Simulation summary

Compound  System  Theory  Remark  Result
amorphous InGaZnO4  O atom (bonded to 2 Ga and 1 Zn; 3.98 Å from the defect) at an O vacancy holding one H (charge -1; as H on metal; the missing O was bonded to 2 In and 2 Zn; nearest metals Zn at 1.8 Å, Zn at 2.0 Å, In at 2.1 Å, In at 2.6 Å and Zn at 3.8 Å)  HSE06 on r2SCAN geometries  such values missed their lab check; a learned potential made the glass; it may ionize in a larger cell; metals trap two of the electrons, and in HSE06 such forms are almost never as stable as charge +1  C_Q (e²qQ/h) of ¹⁷O 5.55 MHz
a-Ga-Zn-O (cation ratio Ga:Zn = 2:1)  O atom (bonded to 2 Ga and 1 Zn at 1.85 to 2.00 Å) (the lower in coupling of 2 such), quenched, defect-free, sample ID 8  HSE06 on r2SCAN geometries  such values missed their lab check; a learned potential made the glass; the sign means little, as η is near 1  C_Q (e²qQ/h) of ¹⁷O 5.22 MHz
amorphous indium gallium zinc oxide with an atomic ratio of In:Ga:Zn = 1:3:2  O atom (bonded to 1 In, 1 Ga and 1 Zn; 3.98 Å from the defect) at interstitial H (charge -1; as H on metal; nearest metals Zn at 1.6 Å, Ga at 1.9 Å, Ga at 2.7 Å, Zn at 2.7 Å and Zn at 3.6 Å)  HSE06 on r2SCAN geometries  such values missed their lab check; a learned potential made the glass; usually not the lowest form at this charge  C_Q (e²qQ/h) of ¹⁷O 5.20 MHz
amorphous In-Ga-Zn oxide (In:Ga:Zn = 2:1:3)  O atom (bonded to 3 In and 1 Zn; 3.64 Å from the defect) at an O vacancy (charge +2; the missing O was bonded to 3 In and 1 Zn; nearest metals In at 2.2 Å, Zn at 2.4 Å, In at 2.4 Å, In at 2.5 Å and Zn at 2.8 Å)  DFT-r2SCAN  such values missed their lab check; a learned potential made the glass  C_Q (e²qQ/h) of ¹⁷O 2.90 MHz; electric field gradient asymmetry parameter 0.36